{"compound": "LuRb3F6 (010) surface", "space_group": "C2/m", "system": "13.1 Å thick film", "method": "r2SCAN", "calculated smallest valence-to-conduction band gap at the same k-point [eV]": 5.473}
{"compound": "Nb2Ta2Ti (110) surface", "space_group": "C2/m", "system": "13.0 Å thick film", "method": "HSE06", "N(E) within ~0.2 eV of E_F [states/eV per atom]": 0.985}
{"compound": "ordered Ba0.5Sr0.5Zr0.5Ti0.5O3", "space_group": "F-43m", "method": "PBEsol", "average volume per atom [Å^3/atom]": 13.2}
{"compound": "RuWV4", "space_group": "P4/mmm", "method": "r²SCAN+SOC", "N(E) within ~0.2 eV of E_F [states/eV per atom]": 0.578}
{"compound": "calcium metastannate (CaSnO3)", "space_group": "R-3", "system": "Ag-on-Ca substitution, 1 of 8 replaced", "method": "MACE-MPA-0 (machine-learned potential)", "substitution energy [eV]": 6.38}
{"compound": "copper monoxide (CuO)", "space_group": "P42/mmc", "system": "S-on-O substitution, 1 of 16 replaced", "method": "GAM", "remark": "doubtful: a missing or small moment may come from starting with too little spin, or none", "substitution energy [eV]": 1.32}
{"compound": "AsS2", "space_group": "P21", "system": "Fe-on-S substitution (site 4 of 8), 1 of 16 replaced", "method": "DD-RSH-CAM", "cell spin magnetic moment [μB]": 2}
{"compound": "ordered Cd0.5Hg0.5Te (110) surface", "space_group": "I-42d", "system": "9.2 Å thick film", "method": "r2SCAN", "E_vac − E_VBM [eV]": 5.33}
{"compound": "SnNiNb", "space_group": "P63/mmc", "system": "In-on-Sn substitution, 1 of 12 replaced", "method": "r²SCAN+SOC", "remark": "doubtful: it includes the strain energy of another functional's geometry", "substitution energy [eV]": 0.20}
{"compound": "potassium hexafluoroplatinate(V) (KPtF6)", "space_group": "R-3m", "method": "PBEsol", "stiffness matrix element C33 [GPa]": 32.59, "stiffness matrix element C44 [GPa]": 6.21, "ν_H": 0.316, "polycrystalline longitudinal elastic wave velocity v_l [km/s]": 2.414, "transverse sound velocity v_t of the polycrystalline aggregate [km/s]": 1.253, "Debye temperature derived from elastic moduli [K]": 168.3}
{"compound": "Pd5PtCu4", "space_group": "P2/m", "method": "HISS", "average volume per atom [Å^3/atom]": 13.9}
{"compound": "Sn3S2Se4", "system": "neutral Sn-on-Se antisite (site 2 of 2) in a sheet, 27-atom cell", "method": "LDA", "calculated widest band gap in the vicinity of the Fermi level [eV]": 0.392, "calculated E_LUMO − E_HOMO [eV]": 0.392}
{"compound": "Ni7Nb6", "system": "(10-11) slab, ca. 8 Å thick, outermost niobium exchanged for tantalum", "method": "r2SCAN", "N(E) within ~0.2 eV of E_F [states/eV per atom]": 1.066}
{"compound": "In2Ir (110) surface", "space_group": "Fm-3m", "system": "6.7 Å thick film", "method": "LDA", "remark": "doubtful: it includes the strain energy of another functional's geometry", "specific surface energy [J m⁻²]": 1.21}
{"compound": "SnZn2As3", "space_group": "Cc", "method": "r2SCAN", "minimum interatomic distance [Å]": 2.440}
{"compound": "Pt3Co2 (110) surface", "space_group": "I4/mmm", "system": "7.6 Å thick film", "method": "HSE12s", "remark": "doubtful: it includes the strain energy of another functional's geometry", "specific surface energy [J m⁻²]": 1.88}
{"compound": "In3La9N2", "space_group": "P-3m1", "system": "O-on-N substitution, 1 of 4 replaced", "method": "HSE06", "substitution energy [eV]": -2.61}
{"compound": "Y3ZnGa2", "space_group": "P-3m1", "system": "(10-10) surface, 8.6 Å film", "method": "HSE06", "workfunction [eV]": 3.37}
{"compound": "In3Ga2As5", "space_group": "C2", "system": "Te substituting for As (site 2 of 3), 1 in 15", "method": "HSE06", "calculated widest band gap in the vicinity of the Fermi level [eV]": 0.503, "calculated E_LUMO − E_HOMO [eV]": 0.000}
{"compound": "cobalt metal (Co)", "space_group": "P6/mmm", "system": "(0001) slab, 6.4 Å thick film", "method": "LDA", "magnetic moment per atom [μ_B/atom]": 1.66}
{"compound": "Sn6GaBa2 (110) surface", "space_group": "Fm-3m", "system": "14.4 Å thick film", "method": "r2SCAN", "N(E) within ~0.2 eV of E_F [states/eV per atom]": 0.382}
{"compound": "La4AgZn2Al", "space_group": "R-3m", "method": "r²SCAN+SOC", "remark": "doubtful: it includes the strain energy of another functional's geometry", "enthalpy of formation [eV/atom]": -0.32}
{"compound": "Rh4Pt5", "space_group": "I4/mmm", "method": "r2SCAN", "lattice parameter a [Å]": 8.231, "c-axis length [Å]": 3.876, "ρ_calc [g cm⁻³]": 17.54, "mean NN distance [Å]": 2.723, "minimum interatomic distance [Å]": 2.717}
{"compound": "Cd3Hg2Te5", "space_group": "Imm2", "method": "PET-OMat-S (machine-learned potential)", "Voigt–Reuss–Hill shear modulus [GPa]": 13.18, "E_VRH [GPa]": 34.95, "ν_H": 0.325, "polycrystalline longitudinal elastic wave velocity v_l [km/s]": 2.857, "transverse sound velocity v_t of the polycrystalline aggregate [km/s]": 1.454, "Debye temperature derived from elastic moduli [K]": 146.0}